Computed values

| crystal | symmetry | case | theory | remark | result |
|---|---|---|---|---|---|
| HfZrO4 | Pc | Si on Hf's site next to a vacancy of O, polar orthorhombic phase, Hf and Zr in alternate (001) planes, charge -2, on the O site with 2 Hf at 2.04 to 2.13 Å and 1 Zr at 2.17 Å, atom: O with 1 Si at 1.74 Å, 1 Hf at 2.08 Å and 1 Zr at 2.37 Å, 1.7 Å from the defect | PBEsol ΔSCF on r²SCAN geometries | such values missed their lab check | ΔEB(O 1s) relative to the same site in the perfect lattice 0.30 eV; O 1s XPS chemical shift vs. the mean of all oxygen sites in the defect-free crystal 0.07 eV |
| Al2O3 on GaN(0001) | - | O atom (bonded to 3 Al at 1.79 to 2.17 Å; 5.1 Å from the defect's centre; 4.7 Å into the amorphous Al2O3 from the interface at the N face (000-1) of GaN) at an O vacancy (charge 0; 4.8 Å into the amorphous Al2O3 from the interface at the Ga face (0001) of GaN) in a stack | HSE06 ΔSCF | atoms' shifts narrowly missed their lab check; one small model of the interface; the glass has partly ordered | O 1s binding energy shift with respect to the same atom without the defect -0.03 eV |
| o-Hf0.5Zr0.5O2 layer with TiN(111) contacts on both sides and a surplus of 5.6 O atoms per nm² | - | O atom (bonded to 3 Ti at 2.05 to 2.36 Å and 1 Hf at 2.08 Å; 2.1 Å from the defect's centre; 1.3 Å outside the electrode's outer plane that the polarization points towards) at interstitial H (2.5 Å into the orthorhombic Hf0.5Zr0.5O2 from the electrode's outer plane that the polarization points towards) in a stack | r²SCAN ΔSCF | atoms' shifts narrowly missed their lab check; one small model of the interface; the oxide has a head-to-head domain wall | O 1s binding energy shift with respect to the same atom without the defect -0.52 eV |
| amorphous In-Ga-Zn oxide (In:Ga:Zn = 2:1:1) | - | O atom (neighbours Ga at 1.91 Å (which has 5 O), In at 2.06 Å (5 O), In at 2.09 Å (5 O)), defect-free, quenched sample 1 | r²SCAN ΔSCF | not checked against measurements; a learned potential made the glass | O 1s core-level binding energy shift relative to the O average in the defect-free film 0.05 eV |
| alpha-aluminium oxide | R-3c, rhombohedral | nearest-neighbor V(O)–La(Al) pair, charge 0, atom: O with 4 Al at 1.88 to 2.10 Å and 1 La at 2.78 Å, 2.6 Å from the defect | r²SCAN ΔSCF | such values missed their lab check | change in oxygen 1s binding energy from its perfect-crystal value -0.02 eV; initial-state term of ΔEB(O 1s) (defective minus perfect crystal) 0.33 eV; final-state contribution to the O 1s core-level shift relative to the perfect crystal -0.35 eV |
| amorphous indium-gallium oxide (1:2 In:Ga) | - | O atom (neighbours Ga at 1.86 Å (which has 4 O), Ga at 1.96 Å (5 O), Ga at 2.17 Å (5 O), In at 2.28 Å (7 O)), quenched, defect-free, sample ID 1 | LAK ΔSCF on r²SCAN geometries | not checked against measurements; a learned potential made the glass | O 1s core-level binding energy shift relative to the O average in the defect-free film 0.12 eV |
| InGaZnO4 | P2/m | interstitial O, Ga and Zn ordered in rows, charge -2, atom: O with 1 Ga at 1.87 Å, 3 Zn at 1.97 to 2.19 Å and 1 O at 2.42 Å, part of the defect | HSE06 ΔSCF on r²SCAN geometries | such values missed their lab check | O 1s XPS chemical shift vs. the mean of all oxygen sites in the defect-free crystal -2.26 eV |
| amorphous indium-gallium oxide (1:1 In:Ga) | - | O atom (neighbours Ga at 1.89 Å (which has 4 O), Ga at 2.09 Å (5 O), In at 2.16 Å (6 O), In at 2.21 Å (5 O)), quenched, defect-free, sample ID 3 | LAK ΔSCF on r²SCAN geometries | not checked against measurements; a learned potential made the glass | O 1s core-level binding energy shift relative to the O average in the defect-free film 0.41 eV |
| amorphous InGaZnO4 with an amorphous SiO2 overlayer (model #2) | - | O atom (bonded to 2 Si at 1.62 to 1.64 Å with an angle of 136°; 2.9 Å from the defect's centre; 6.3 Å into the amorphous SiO2 from the interface) at an O vacancy with added NH (charge 0; 6.3 Å into the amorphous SiO2 from the interface) in a stack | r²SCAN ΔSCF on HSE06 geometries | atoms' shifts narrowly missed their lab check; one small model of the interface | O 1s binding energy shift with respect to the same atom without the defect -0.21 eV |
| Ir(111) (clean surface) | - | O atom (bonded to H and C, and to Ir of the surface) of intact adsorbed CF3COOH, adsorption density 0.98 nm⁻² | r²SCAN ΔSCF on r²SCAN+rVV10 geometries | not checked against measurements | XPS chemical shift of O 1s vs. O bonded to H and C in the free CF3COOH molecule, corrected by adding the adsorbate-free surface's work function -3.55 eV; initial-state part of the O 1s shift (relative to O bonded to H and C in gaseous CF3COOH, after adding the adsorbate-free surface's work function) 0.20 eV; final-state (screening) part of the O 1s shift (relative to O bonded to H and C in gaseous CF3COOH, after adding the adsorbate-free surface's work function) -3.75 eV |
| orthorhombic Hf0.5Zr0.5O2 film between (001)-oriented tungsten electrodes, with 6.0 extra oxygen atoms per square nanometer | - | O atom (bonded to 2 Hf at 2.02 to 2.17 Å and 1 W at 2.07 Å; 2.5 Å from the defect's centre; 1.9 Å into the orthorhombic Hf0.5Zr0.5O2 from the electrode's outer plane that the polarization points away from) at interstitial O (in the electrode's outer plane that the polarization points away from) in a stack | PBEsol ΔSCF on r²SCAN geometries | atoms' shifts narrowly missed their lab check; one small model of the interface; the stack has a lower, rebuilt form; the shift's zero is unsure by a few tenths of an eV | core-level O 1s binding-energy shift (relative to the mean line 3 to 5.5 Å from the metal in the orthorhombic Hf0.5Zr0.5O2 without the defect) -0.67 eV; initial-state part of the O 1s shift (relative to the mean line 3 to 5.5 Å from the metal in the orthorhombic Hf0.5Zr0.5O2 without the defect) -0.36 eV; final-state (screening) part of the O 1s shift (relative to the mean line 3 to 5.5 Å from the metal in the orthorhombic Hf0.5Zr0.5O2 without the defect) -0.31 eV |
| amorphous gallium-zinc oxide (1:5 Ga:Zn) | - | O atom (neighbours Zn at 1.90 Å (which has 3 O), Zn at 1.92 Å (3 O), Zn at 1.97 Å (4 O), Zn at 2.08 Å (4 O); 2.61 Å from the defect) at an O vacancy (charge +2; the missing O was bonded to 1 Ga and 3 Zn; nearest metals Zn at 2.3 Å, Zn at 2.4 Å, Ga at 2.7 Å, Zn at 2.7 Å and Zn at 3.2 Å) | LAK ΔSCF on r²SCAN geometries | not checked against measurements; a learned potential made the glass; without the cell's charged background, about 0.2 eV higher per unit of positive charge | O 1s core-level binding energy shift relative to the O average in the defect-free film 1.29 eV |
| non-crystalline HfO2 layer over a non-crystalline InGaZnO4 underlayer | - | O atom (bonded to 3 Hf at 1.97 to 2.26 Å; 5.7 Å into the amorphous HfO2 from the interface) in a stack | HSE06 ΔSCF | atoms' shifts narrowly missed their lab check; one small model of the interface; the band offset between the layers probably has the wrong sign | O 1s BE shift (reference: mean peak position inside the amorphous InGaZnO4 film) -1.11 eV |
| non-crystalline HfO2 layer over a non-crystalline Al2O3 underlayer | - | O atom (bonded to 1 Al at 1.70 Å and 1 Hf at 1.90 Å with an angle of 148°; 5.2 Å from the defect's centre; 0.6 Å into the amorphous Al2O3 from the interface) at interstitial H (charge -1; 0.1 Å into the amorphous HfO2 from the interface) in a stack | HSE06 ΔSCF | atoms' shifts narrowly missed their lab check; one small model of the interface; includes a wider rearrangement of the stack | O 1s binding energy shift with respect to the same atom without the defect -0.88 eV |
| quartz (silicon(IV) oxide) | P3221, trigonal | nearest-neighbor C(O)–B(Si) pair, charge +1, atom: O with 1 C at 1.28 Å and 1 Si at 1.76 Å, 1.3 Å from the defect | r²SCAN ΔSCF | such values missed their lab check; less sure, as charge may have moved towards the hole | change in oxygen 1s binding energy from its perfect-crystal value 3.17 eV; final-state contribution to the O 1s core-level shift relative to the perfect crystal -0.75 eV |
| amorphous In-Ga-Zn oxide (In:Ga:Zn = 3:2:1) | - | O atom (of a hydroxyl; neighbours In at 2.04 Å (which has 5 O), In at 2.16 Å (6 O); H at 0.984 Å; 0.98 Å from the defect) at interstitial H (charge -1; as a hydroxyl; nearest metals In at 2.6 Å, In at 2.7 Å, In at 2.9 Å, In at 2.9 Å and Ga at 3.2 Å) | LAK ΔSCF on r²SCAN geometries | a learned potential made the glass; it may ionize in a larger cell; metals trap two of the electrons, and in HSE06 such forms are almost never as stable as charge +1; without the cell's charged background, about 0.2 eV higher per unit of positive charge | O 1s core-level binding energy shift relative to the O average in the defect-free film 1.41 eV |